DFT results

Crystal, Space group, Functional, Remark, Result
Ag₁₆CuCd₈Si₇O₃₂, #1, r²SCAN, -, compression modulus 75 GPa
Mg₈Hg₃OsS₁₂, #1, r²SCAN, the magnetic order is undecided, largest site-resolved magnetic moment 0.98 Bohr magnetons; magnetic polarization J 0.04 T; ferromagnetic stabilization energy relative to the lowest competing magnetic order 0.0 meV per magnetic atom